{"compound": "GdIn23As8Se24", "space_group": "No. 8", "method": "r2SCAN+rVV10", "remark": "the magnetic order is undecided", "highest magnetic moment on any atom [Bohr magnetons]": 6.99, "saturation magnetisation μ_0M_s [T]": 0.05, "ferromagnetic stabilization energy relative to the lowest competing magnetic order [meV per magnetic atom]": 0.0}
{"compound": "Ca3Pd12Ag", "space_group": "Im-3m", "system": "(111) surface", "method": "r2SCAN+rVV10", "surface energy γ [J/m2]": 1.4}